| compound | space group | case | theory | remark | result |
|---|---|---|---|---|---|
| freestanding ZrO2 membrane with (101) faces and 7 cation layers, derived from the centrosymmetric Pbcn polymorph | - | indexed on a 5.0 × 5.6 × 5.2 Å cell, bare | r2SCAN on r2SCAN+rVV10 geometries | not checked against measurements | energy of the crystal that it was cut from relative to the bulk monoclinic (P21/c) phase 125.9 meV per cation |
| SiHF* → SiH* + F* on the Si-terminated NiSi2(111) surface | - | - | rev-vdW-DF2 | - | F-Si distance in the transition state (breaking bond) 1.97 Å; magnitude of the transition state's imaginary frequency (rigid slab) 179 cm-1; net Bader charge on the adsorbate in the transition state -0.39 e; zero-point correction to the forward barrier -0.03 eV |
| Si(100)-(2×1) with one Cl on each dimer atom and adsorbed WOCl4 | - | coverage 0.85 per nm², intact | r2SCAN+rVV10 | - | shortest bond from adsorbate W to surface Cl 3.32 Å; largest change in W-Cl bond length on adsorption 0.010 Å; largest change in W-O bond length on adsorption -0.001 Å |
| non-crystalline In-Zn oxide of metal composition In:Zn = 1:1 | - | O atom (neighbours Zn at 1.93 Å (which has 4 O), Zn at 1.97 Å (4 O), In at 2.09 Å (5 O); 2.53 Å from the defect) at interstitial H (charge 0; as H on metal; nearest metals Zn at 1.7 Å, In at 2.2 Å, Zn at 2.3 Å, In at 2.6 Å and Zn at 2.9 Å) | LAK on r2SCAN geometries | a learned potential made the glass; the structure isn't a minimum in HSE06; this form is never the stable one in HSE06 | net s spin on the atom (in its PAW sphere) 0.003 electrons; net p spin on the atom (in its PAW sphere) 0.103 electrons |
| O2 adsorbed on O-precovered Ru(10-15) with 8.9 O atoms per nm² | - | 1.35 nm² cell | optB88-vdW//rev-vdW-DF2 | the same calculation in rev-vdW-DF2 missed its lab check on clean surfaces; the layer rearranges into a higher form than its reference, and a lower one may exist; an adsorbed state may be short-lived; it may split as it lands; the search may have missed a lower arrangement of the layer | change in adsorption energy from the clean surface (positive if weaker) 1.14 eV |
| electron-impact ion-pair formation from gas-phase Si2H3 giving SiH2Si⁺ and H⁻ | - | parent molecule: disilenyl radical | CCSD(T)//ωB97X-D3(BJ) | not checked against measurements | thermochemical threshold energy at 0 K 9.86 eV |
| GaN(10-10) passivated with one OH group on every outermost Ga and one H atom on every outermost N | - | band of the antisymmetric Ga-N stretch of NH bonded to three Ga (mixed with the skeletal bend at NH bonded to three Ga; skeletal bend at Ga bonded to three N and O; 11 modes per cell), 1.0 nm² cell | rev-vdW-DF2 | less sure, as it couples to atoms that were held | harmonic wavenumber (intensity-weighted mean) 576 cm-1 |
| H3PO4-aided aqueous reaction of water with the SiCN model cluster Si(CH3)2(NH2)-NHSiH3 that breaks the Si–N bond | - | 3 further explicit waters, etchant at 1 mol/L, associative path | ωB97M-V/SMD//B3LYP-D4 | this method missed its lab check | Gibbs energy of the product complex relative to the separated reactants (25 °C) -36.9 kJ/mol |
| perovskite CaTiO3 with 2 Nb for Ti and 1 Ca vacancy in 8 formula units | - | lowest arrangement found, stress-free, space group P1, pseudocubic axes a ≤ b ≤ c | PBEsol | the same calculation in r2SCAN+rVV10 missed its lab check; the cell is polar, so this may be a frozen ferroelectric's response | soft-mode frequency along a 97 cm-1; soft-mode frequency along b 117 cm-1; soft-mode frequency along c 86 cm-1; soft-mode share of the ionic permittivity along a 0.31; soft-mode share of the ionic permittivity along b 0.36; soft-mode share of the ionic permittivity along c 0.11 |
| reaction H2SO4(g) + e⁻ → SO2(OH)⁻(g) + OH(g) | - | parent molecule: sulfuric acid | ωB97M-V//ωB97X-D3(BJ) | not checked against measurements | thermochemical threshold energy at 0 K 0.58 eV |
| gaseous tris(tert-butoxy)(hydroxy)silane (Si(OH)(OtBu)3) | - | C atom (bonded to 3 H and C; one of 9 alike), isolated molecule | r2SCAN+rVV10 | - | bond length C-H 1.09 Å; bond length C-C 1.52 Å |
| gaseous GaCl(OH)2 | - | name: chlorodihydroxogallium | ωB97M-V without VV10//ωB97X-D3(BJ) | - | dipole moment 1.16 D |
| fluorine-passivated β-Ga2O3(010) with 11.6 fluorine atoms per nm² | - | ligand transfer F* + AlCl(CH3)2 → CH3* + AlFCl(CH3), which hands CH3 to a top Ga atom (originally bonded to 3 F and 2 O; already with 1 CH3 in place of as many F), 1.37 nm² cell | RPBE//r2SCAN+rVV10 | not checked against measurements; the ligand ends on another atom; the surface is metastable, as it has a lower form | reaction energy (from the separated reactants to the separated products) -1.17 eV |
| gaseous TaH2 | - | name: tantalum dihydride | CCSD(T)//ωB97X-D3(BJ) | not checked against measurements; a ground state's spin is unsure | vertical ionization energy 7.44 eV; adiabatic ionization energy 7.35 eV; adiabatic electron affinity 1.06 eV |
| amorphous SiO2 with one added V atom | - | charge 0, mean over cells' lowest sites | PBEsol on r2SCAN geometries | not checked against measurements; a learned potential made the glass | solution energy (against bulk V) 3.47 eV; solution energy (against a free V atom) -2.50 eV |
| Al(CH3)2BrCl* dissociation into Al(CH3)BrCl* and CH3* on the Al/Sc-terminated Al3Sc(111) surface | - | - | RPBE//rev-vdW-DF2 | this method puts whole depositions too far uphill | reaction energy (each species adsorbed separately) -0.15 eV |
| monoclinic HfO2 | - | Rh_Hf, net spin 1 μB at charge -2 and 0 μB at charge -3, in a metastable form at charge -3 | DD-r2SCAN | a lower electronic state was found; one vibration describes it poorly; such barriers missed their lab check, and real ones can be far lower | classical capture barrier from the configuration-coordinate curves (electron capture at charge -2) 0.13 eV; Marcus capture barrier (electron capture at charge -2) 0.08 eV |
| wurtzite AlN | P63mc | As on N's site, charge +1, 1 unpaired electron, no free-carrier scattering, 1e20 defects/cm³, averaged over directions | PBEsol (partly with r2SCAN force constants) + T-matrix and Boltzmann transport | the same calculation in r2SCAN missed its lab check on dopants that give free carriers; the defect's scattering is probably a little low; leaves out scattering by the defect's spin or reorientation; from a small supercell, whose images affect the defect strongly; sensitive to a small gap between the defect's levels | lattice thermal conductivity at 200 K 109 W/(m K); lattice thermal conductivity at 400 K 69.9 W/(m K); lattice thermal conductivity at 600 K 53.5 W/(m K) |
| product complex of the gas-phase silylation Cu(dmap)2 + SiH4 → Cu(SiH3)(dmap) + Hdmap | - | doublet; Hdmap: 1-dimethylamino-2-propanol, dmap: 1-dimethylamino-2-propoxide | PBE0-D3(BJ)//ωB97X-D3(BJ) | not checked against measurements | enthalpy at 298 K relative to the separated reactants 13.0 kJ/mol |
| fluorinated MgO(111), with 13.1 bridging F per nm² | - | Al atom (bonded to 3 Cl, and to F of the surface) of intact adsorbed AlCl3, coverage 1.09 per nm² | r2SCAN+rVV10 | - | bond length Al-Cl 2.09 Å; bond length Al-F (to the surface) 2.03 Å; height above the adsorbate-free surface's top heavy atom 2.3 Å |
| ZnInGaO4 | R3m | Ti on Ga's site, ordered model, charge +1, no free-carrier scattering, 1e20 defects/cm³, averaged over directions | HSE06 (partly with r2SCAN force constants) + T-matrix and Boltzmann transport | the same calculation in r2SCAN missed its lab check on dopants that give free carriers; the defect's scattering is probably a little low; the real, disordered material conducts heat much less well | lattice thermal conductivity at 200 K 42.7 W/(m K); lattice thermal conductivity at 400 K 17.4 W/(m K); lattice thermal conductivity at 600 K 10.9 W/(m K) |
| bare (110) face of tungsten | - | inhibitor layer of p-toluidine (bound by toluidine → C7H8N* + ½ H2), 1.48 nm² cell | r2SCAN+rVV10 | this method missed its lab check on layers' densities and losses | reaction energy per added molecule (from 0 to 0.7 per nm²) -3.60 eV; reaction energy per added molecule (from 0.7 to 1.3 per nm²) -3.49 eV; reaction energy per added molecule (from 1.3 to 2 per nm²) -2.05 eV; reaction energy per added molecule (from 2 to 2.7 per nm²) 0.97 eV |
| dissociative electron attachment to gas-phase BCl(AsH3) yielding Cl⁻ and B(AsH3) | - | - | ωB97M-V//ωB97X-D3(BJ) | not checked against measurements; the neutral has a lower form | thermochemical threshold energy at 0 K 1.59 eV |
| RhCl(CO)2 on MnP-type RhSi(011), Si-terminated, in the b < a < c axis setting | - | - | r2SCAN+rVV10//rev-vdW-DF2 | the same calculation in rev-vdW-DF2 missed its lab check | adsorption energy (negative if bound) -3.83 eV; formation energy (against Rh(s), CH4(g), H2O(g), HCl(g) and H2(g)) 1.81 eV |
| β-Si3N4 | P63/m | B on N's site, 2c (on the threefold axis) N site, neutral, B relaxed off the site | PBEsol | - | on-site force constant of B (softest direction) 13.1 eV/Å²; on-site force constant of B (intermediate direction) 27.8 eV/Å²; on-site force constant of B (stiffest direction) 27.8 eV/Å² |
| amorphous Al2O3 with 7.2 OH per nm² | - | inhibitor layer of pinacolborane (bound by HBpin + H* → BC6H12O2* + H2), 1.11 nm² cell | HSE06-D3(BJ)//r2SCAN+rVV10 | r2SCAN+rVV10 missed its lab check on layers' densities and losses; one patch of a glass that a learned potential made; the slab has a lower form | reaction energy per added molecule (from 0 to 0.9 per nm²) -1.68 eV; reaction energy per added molecule (from 0.9 to 1.8 per nm²) -1.78 eV; reaction energy per added molecule (from 1.8 to 2.7 per nm²) -1.44 eV; reaction energy per added molecule (from 2.7 to 3.6 per nm²) -0.59 eV |
| the gas-phase reaction MoOF4 + Si(NH2)4 → MoO(NH2)F3 + SiF(NH2)3 | - | second reactant: a molecular model of an amino group; surface modeled: silicon nitride | PBE0-D3(BJ)//ωB97X-D3(BJ) | not checked against measurements | activation enthalpy at 298 K (from separated reactants, singlet path) -5.2 kJ/mol |
| surface Al vacancy on Al-terminated Al4Ca(101) (I4/mmm phase) | - | ideal cut, lowest-energy termination | r²SCAN | this method missed its lab check on pure metals' adatoms; this ideal face wouldn't be stable in equilibrium | migration barrier (along [010]) 0.03 eV; activation energy of diffusion, formation plus migration (along [010], stoichiometric crystal at 300 °C) 0.47 eV; migration barrier (across [010]) 0.60 eV; activation energy of diffusion, formation plus migration (across [010], stoichiometric crystal at 300 °C) 1.05 eV |
| aqueous cleavage of the Si-Si bond of Si(SiH3)(CH3)(OH)-SiH3 (a cluster model of silicon with carbon) by HF | - | 3 further explicit waters, etchant at 1 mol/L, associative path | r2SCAN-D4/SMD//B3LYP-D4 | this method missed its lab check | Gibbs energy of the reactant complex relative to the separated reactants (25 °C) 16.0 kJ/mol; Gibbs energy of the first transition state relative to the separated reactants (Si-F forms and 2 H transfers, 25 °C) 69.7 kJ/mol; Gibbs energy of the intermediate relative to the separated reactants (adduct, 25 °C) 65.0 kJ/mol; Gibbs energy of the second transition state relative to the separated reactants (Si-Si breaks and 2 H transfers, 25 °C) 87.3 kJ/mol; Gibbs energy of the product complex relative to the separated reactants (25 °C) -93.4 kJ/mol |
| amorphous Mo54Si36C10 | - | melt-quenched | LDA on PBEsol geometries | a learned potential made the glass | density of states at the Fermi level 0.57 states/(eV atom) |
| amorphous In-Ga oxide (In:Ga = 1:1) | - | O atom (bonded to 2 In and 2 Ga; 3.31 Å from the defect) at an O vacancy holding two H (charge 0; as two H on metals; the missing O was bonded to 1 In and 2 Ga; nearest metals Ga at 1.9 Å, Ga at 2.0 Å, In at 2.2 Å, In at 3.2 Å and Ga at 3.2 Å) | HSE06 on r2SCAN geometries | such values missed their lab check; a learned potential made the glass | quadrupole coupling C_Q of ¹⁷O -3.38 MHz |
| the gas-phase dissociation GaH(NH2)2 → Ga(NH2)2 + H | - | - | r2SCAN-D4//ωB97X-D3(BJ) | not checked against measurements | bond dissociation energy at 0 K 3.42 eV |